VAu2 [Immm, #71]; HSE06 (remark: not the ground state; doubtful: it relaxed to a cell whose proportions differ from the given one's by over 8%); energy of formation: -0.28 eV per atom
ZrPtNi3Pd [Cm, #8], Cm ordered phase, 33% dissimilar pairs; BEEF-vdW (remark: doubtful: it includes the strain energy of another functional's geometry); energy of formation: -0.44 eV per atom
Rh4Zn3As [I4/mmm]; optB88-vdW (remark: doubtful: it includes the strain energy of another functional's geometry); energy of formation: -0.36 eV per atom
B13C2 [R-3m]; PET-OMat-S (machine-learned potential); energy of formation: -0.10 eV per atom
CoNiAl2 [P4/mmm, #123]; LDA (remark: doubtful: it includes the strain energy of another functional's geometry); energy of formation: -0.65 eV per atom
Hf2TiW3C2 [P3m1]; PET-OMat-S (machine-learned potential); energy of formation: -0.13 eV per atom
Hf2IrSi2 [P4/mbm]; r²SCAN; energy of formation: -1.05 eV per atom
CaCdGe2As4 [P1]; HSE06 (remark: doubtful: it includes the strain energy of another functional's geometry); energy of formation: -0.31 eV per atom
Fe2CoNi9 [P4/mmm, #123]; SCAN+rVV10 (remark: doubtful: it includes the strain energy of another functional's geometry); energy of formation: -0.11 eV per atom
AgPAsN [C2, #5], C2 ordered phase, 36% dissimilar pairs; SevenNet-l3i5 (machine-learned potential); energy of formation: 0.09 eV per atom
Mg2AgAu3Cd10 [Cm]; HSE06; energy of formation: -0.16 eV per atom
SmIr3B [Pm-3m]; r²SCAN (remark: doubtful: it includes the strain energy of another functional's geometry); energy of formation: -0.46 eV per atom
ZrIrSi [Pnma]; MS1; energy of formation: -1.09 eV per atom
HfSn4S7Se3 [P3m1]; SOGGA (remark: doubtful: it includes the strain energy of another functional's geometry); energy of formation: -0.62 eV per atom
ScCu4As2 [P42/mnm]; LDA (remark: doubtful: it includes the strain energy of another functional's geometry); energy of formation: -0.35 eV per atom
CO2 [Fm-3m, #225]; TM (remark: doubtful: it includes the strain energy of another functional's geometry); energy of formation: 2.19 eV per atom
K2Au2SeS5 [C2, #5]; GGA-PBEsol; energy of formation: -0.44 eV per atom
AgNi2AsO6 [R3, #146], ferromagnetic; r²SCAN; energy of formation: -0.99 eV per atom
CeAu4ZnGa [P4_2/mmc, #131]; r²SCAN (remark: doubtful: it includes the strain energy of another functional's geometry); energy of formation: -0.50 eV per atom
Ti2VRuN4 [P-6m2, #187]; r²SCAN; energy of formation: -0.96 eV per atom
CaIn2S4 [R3m, #160]; LDA; energy of formation: -1.01 eV per atom
CaLaPTe [R3m, #160]; SG4; energy of formation: -1.51 eV per atom
Al2CS [P-4m2, #115]; GGA-PBEsol; energy of formation: -0.53 eV per atom
MgCoPI [Pmm2]; LDA (remark: doubtful: it includes the strain energy of another functional's geometry); energy of formation: -0.16 eV per atom
TiTaV2O6 [R3, #146]; WC (remark: doubtful: it includes the strain energy of another functional's geometry); energy of formation: -2.59 eV per atom
Ca2PbI6 [P-31m, #162]; PET-OMat-S+D3(BJ) (machine-learned potential); energy of formation: -1.62 eV per atom
CrN [P6_3mc, #186]; MACE-MPA-0 (machine-learned potential); energy of formation: -0.50 eV per atom [lab value: CrN (Fm-3m): formation enthalpy -117.88 kJ/mol (298 K)]
Sn3Zr2SSe9 [P3m1]; TM (remark: doubtful: it includes the strain energy of another functional's geometry); energy of formation: -0.84 eV per atom
CaAg2Ga3 [P6/mmm, #191]; AM05 (remark: doubtful: it includes the strain energy of another functional's geometry); energy of formation: -0.29 eV per atom
In2AlP2As [I4/mmm, #139]; PBEsol+D3(BJ); energy of formation: -0.12 eV per atom
C8H5ClAs4 [P-1, #2]; PET-OMat-S+D3(BJ) (machine-learned potential) (remark: doubtful: it relaxed to a cell whose proportions differ from the given one's by over 8%); energy of formation: 0.35 eV per atom
In3Ga2As2Sb3 [Cm]; GGA-PBEsol; energy of formation: -0.13 eV per atom